Calculations on the intermediate in the aqueous cleavage of the Si-C bond of Si(OH)F2-CH3 (a cluster model of a low-k organosilicate) by HF (3 further explicit waters, etchant at 1 mol/L, associative path; at this point: adduct) with B3LYP-D4/C-PCM yield a Si(central)–C(leaving) bond length of 1.853 Å.

With ωB97X-D3(BJ), we obtain for the transition state of the gas-phase silylation Ru(CH3)Cp(CO)2 + Si2H6 → Ru(SiH3)Cp(CO)2 + SiH3CH3 (singlet path) a d(Si–C) of the forming bond of 2.19 Å and a MBO of the forming Si–C bond of 0.53.

Calculations on the product complex of the gas-phase reaction Ru(EtCp)(dmpd) + SiH(NH2)3 → RuH(dmpd) + Si(NH2)3(cyclo[C(CH2CH3)CHCHCHCH]) (singlet; second reactant: a molecular model of a hydride on nitride; surface modeled: silicon nitride; dmpd: 2,4-dimethylpentadienyl) with ωB97X-D3(BJ) yield a Si–C distance (bond formed in the reaction) of 1.87 Å and a silicon-carbon bond order from Mayer analysis for the bond that the reaction forms of 0.95.

With ωB97X-D3(BJ), we obtain for gaseous Si(nPr)(OMe) (name: methoxo(propyl)silicon) a centre-to-ligand Si–C distance of 1.894 Å, an internuclear separation R(Si–O) of 1.656 Å and a C–Si–O interatomic angle of 99 degrees.

Calculations on gaseous SiMe2(SH)⁻ (singlet, anion of: dimethyl(sulfanyl)silicon) with ωB97X-D3(BJ) yield a centre-to-ligand Si–C distance of 1.940 Å, an internuclear separation R(Si–S) of 2.259 Å, an angle C-Si-C of 97 degrees and a C–Si–S interatomic angle of 98 degrees.

Calculations on the first transition state in the aqueous cleavage of the Si-C bond of Si(OH)3-CH2OH (a cluster model of a low-k film, as made or after a plasma) by water (3 further explicit waters, in pure water, associative path; at this point: Si-O forms and 2 H transfers) with B3LYP-D4/C-PCM yield a Si(central)–C(leaving) bond length of 1.907 Å, an imaginary frequency (absolute value) of 672 1/cm, an incipient Si–O bond length of 1.826 Å and a forming bond–leaving group bond angle of 88 degrees.

With B3LYP-D4/C-PCM, we obtain for the second transition state in the aqueous cleavage of the Si-C bond of SiF3-CH2SiH3 (a cluster model of SiC or SiCO) by OH⁻ (3 further explicit waters, etchant at 1 mol/L, associative path; at this point: Si-O forms, Si-C breaks and H transfer) a Si(central)–C(leaving) bond length of 2.264 Å, an imaginary frequency (absolute value) of 1415 1/cm, an incipient Si–O bond length of 1.863 Å and a forming bond–leaving group bond angle of 77 degrees.

Calculations on gaseous SiMe3(OtBu) (name: (tert-butoxy)trimethylsilane) with ωB97X-D3(BJ) yield a centre-to-ligand Si–C distance of 1.864 Å, an internuclear separation R(Si–O) of 1.650 Å, a smallest angle between two Si–C bonds at the same Si atom of 109 degrees, a max. bond angle C-Si-C of 110 degrees, a smallest angle subtended at silicon by its carbon and oxygen neighbours of 104 degrees and a widest angle at silicon between Si–C and Si–O bonds of 113 degrees.

Calculations on gaseous Si(vinyl)3 (name: trivinylsilicon) with ωB97X-D3(BJ) yield a centre-to-ligand Si–C distance of 1.847 Å and an angle C-Si-C of 114 degrees.

With ωB97X-D3(BJ), we obtain for the reactant complex of the gas-phase insertion SiCl(CH3)3 + SiH2 → CH3SiH2SiCl(CH3)CH3 (singlet) a Si-C internuclear distance for the bond broken in going from reactants to products of 1.85 Å, a Mayer bond order for the silicon–carbon bond that undergoes cleavage in the reaction of 1.18, an interatomic distance for the Si-Si bond made in the reaction of 3.53 Å, a bond order (Mayer) of the Si-Si bond created by the reaction of 0.03, a Si–C distance (bond formed in the reaction) of 3.76 Å and a silicon-carbon bond order from Mayer analysis for the bond that the reaction forms of 0.00.

With ωB97X-D3(BJ), we obtain for the transition state for the gas-phase ligand-exchange reaction Si(CH3)4 + BH3 → SiH(CH3)3 + BH2CH3 (singlet path) a breaking silicon–carbon bond distance of 2.03 Å, a Mayer bond order of the breaking Si–C bond of 0.67, a breaking boron–hydrogen bond distance of 1.21 Å, a Mayer bond order of the breaking B–H bond of 0.72, a d(Si–H) of the forming bond of 1.99 Å and a MBO of the forming Si–H bond of 0.20.

With B3LYP-D4/C-PCM, we obtain for the first transition state in the aqueous cleavage of the Si-C bond of Si(OH)3-CH2SiH3 (a cluster model of SiC or SiCO) by F⁻ (3 further explicit waters, etchant at 1 mol/L, associative path; at this point: Si-F forms) a Si(central)–C(leaving) bond length of 1.865 Å, an imaginary frequency (absolute value) of 136 1/cm, an incipient Si–F bond length of 2.129 Å and a forming bond–leaving group bond angle of 86 degrees.